Computed values

1. SiSe2 (silicon(IV) selenide) (space group Ibam), neutral F in an interstitial position, Se-rich case, periodic cell with 36 atoms: BLYP+D3(BJ) (remark: doubtful: it includes the strain energy of another functional's geometry) E_f -1.95 eV
2. TlPbI3 (thallium lead triiodide) (space group Cmcm), neutral I monovacancy (site 2 of 2), 30-atom supercell, elemental reference states: PET-OMat-S (machine-learned potential) E_f 1.83 eV
3. PdSe2 (space group Pa-3), neutral Pd vacancy, 24-atom cell, Pd-rich: GGA-PBE E_f 0.75 eV
4. W2MoSi6 (space group C222), neutral Si vacancy (next to 3 Mo, 5 Si and 2 W), 36-atom cell, from the pure elements: GGA-PBEsol E_f 1.36 eV
5. cubic calcium titanium trioxide (space group Pm-3m), neutral Ti on the Ca site, 40-atom supercell, elemental reference states: GGA-PBE (remark: doubtful: it includes the strain energy of another functional's geometry) E_f 4.37 eV
6. Ge2SbAlTe5 (space group P3m1), neutral Te monovacancy (next to 3 Ge and 3 Sb), 36-atom supercell, elemental reference states: r2SCAN+rVV10 (remark: doubtful: it includes the strain energy of another functional's geometry) E_f 2.13 eV
7. ordered Sn0.5Si0.5C (space group P3m1), neutral C monovacancy (site 4 of 6), 36-atom supercell, elemental reference states: PBE+D3(BJ) (remark: doubtful: it includes the strain energy of another functional's geometry) E_f -0.08 eV
8. TiPt2S2Se4 (space group P3m1), neutral Se on the Pt site (next to 3 S and 3 Se), 36-atom supercell, elemental reference states: PBE+D3(BJ) E_f 1.75 eV